Calculated properties

[LAK on r2SCAN geometries] amorphous In-Ga-Zn oxide (In:Ga:Zn = 1:2:1), In atom (bonded to 5 O; 3.73 Å from the defect) at an O vacancy holding two H (charge 0; as two H on metals; the missing O was bonded to 1 Ga and 3 Zn; nearest metals Zn at 1.7 Å, Zn at 1.9 Å, Zn at 1.9 Å, Ga at 2.4 Å and In at 3.5 Å) (remark: such values missed their lab check, which had only other elements; a learned potential made the glass; includes a lasting rearrangement of the glass): C_Q(¹¹⁵In) = 114 MHz
[rev-vdW-DF2//r2SCAN+rVV10] 4H-SiC(000-1) that is otherwise covered with H, reaction SiHCl3(g) → SiCl3* + H* (dissociative adsorption) at two neighbouring top atoms (bare C and bare C), 0.98 nm² supercell (remark: r2SCAN+rVV10 missed its lab check on barriers; a barrierless path may exist; a spin crossing wasn't calculated; its electronic state is in doubt): surface reaction barrier from the adsorbed reactant, E_act = 0.01 eV, transition-state energy relative to the separated reactants = -0.40 eV, energy barrier of the reverse step = 4.01 eV, energetic span δE, max(E_j − E_i) with state j after state i = 0.01 eV
[harmonic transition-state theory on r2SCAN+rVV10//rev-vdW-DF2] the reaction Zr(N(CH3)2)3* → Zr(N(CH3)2)2* + N(CH3)2* on Si-terminated ZrSi2(021) (axes c < a < b) (remark: the same calculation in rev-vdW-DF2 missed its lab check on barriers): log₁₀ of the forward rate constant k_f (s⁻¹) at 200 °C = 10.9, log₁₀ of the forward rate constant k_f (s⁻¹) at 300 °C = 11.2, log₁₀ of the forward rate constant k_f (s⁻¹) at 400 °C = 11.4, 300 °C reverse rate constant per site at unit coverages, log10(k/s⁻¹) = 4.1
[HSE] TaPd2 (#71), relaxed using the r2SCAN functional, a the shortest axis and c the longest: a-axis ρ₀λ figure of merit in the constant-mean-free-path approximation = 7.41 ×10⁻¹⁶ Ω m², (ρ₀λ)_b, constant mean free path = 8.20 ×10⁻¹⁶ Ω m², resistivity–mean free path product for transport along c, constant-λ approximation = 18.7 ×10⁻¹⁶ Ω m², ρ×λ figure of merit (constant mean free path, from the isotropic average of the conductivity tensor) = 9.67 ×10⁻¹⁶ Ω m²
[transition-state theory on optB88-vdW//r2SCAN+rVV10] amorphous Al2O3 surface with an OH density of 7.2 nm⁻², reaction Ru(tmm)(CO)3 → Ru(tmm)(CO)2* + CO (Ru(tmm)(CO)3 = tricarbonyl(trimethylenemethane)ruthenium) at a full inhibitor layer of butylphosphonic acid (bound by BuPO3H2 + OH* → PC4H10O3* + H2O; 5.4 per nm²), less one molecule per cell,, cell footprint 1.11 nm², gas pressure set to 10 Pa (remark: not checked against measurements; a structure isn't fully relaxed; from a constrained structure, not a true saddle; one patch of a glass that a learned potential made; other bonds change too; the final products' energy is unknown; the reference layer relaxed to a lower form; the slab has a lower form; with estimated vibrations): log₁₀ of the net reaction rate per surface site (s⁻¹) at 150 °C, side reactions ignored = -68.0, log₁₀ of the net reaction rate per surface site (s⁻¹) at 250 °C, side reactions ignored = -55.0, log₁₀ of the net reaction rate per surface site (s⁻¹) at 350 °C, side reactions ignored = -46.2
[r2SCAN+rVV10] methylated amorphous SiO2 with 2.8 Si-CH3/nm² and 1.4 OH/nm² (model of SiOCH), reaction O-H* + BCl3 → O-BCl2* + HCl, surface cell area 1.45 nm² (remark: not checked against measurements; one patch of a glass that a learned potential made; the slab may have a lower form): adsorbed-product state energy with respect to the isolated reactants = -0.79 eV, E(separated products) − E(separated reactants) = -0.67 eV, product desorption energy = 0.13 eV
[RPBE on rescaled r2SCAN geometries] Rh (#225), Cl bound to a monovacancy, Cl coordinated by 12 Rh, vacancy formation energy included, Cl referenced to gas-phase Cl2 (remark: not checked against measurements): solution energy without ZPE correction = 3.04 eV, energy of dissolution (r2SCAN ZPVE included) = 3.05 eV
[transition-state theory on PBE0-D3(BJ) on r2SCAN+rVV10 geometries] HfSiO4 (amorphous), one triplet O2 molecule (remark: not checked against measurements; a learned potential made the glass; the search can miss sites where the gas takes an electron or reacts; uncertain by an order of magnitude or more; a real film may be far more permeable; in some cells the energy may include a settling of the glass): log10 permeability in mol/(m s Pa) at 25 °C (dilute-gas limit, median of 5 cells) = -41.6, log10 permeability in mol/(m s Pa) at 200 °C (dilute-gas limit, median of 5 cells) = -31.9, log10 permeability in mol/(m s Pa) at 400 °C (dilute-gas limit, median of 5 cells) = -27.0, log10 permeability in mol/(m s Pa) at 900 °C (dilute-gas limit, median of 5 cells) = -21.9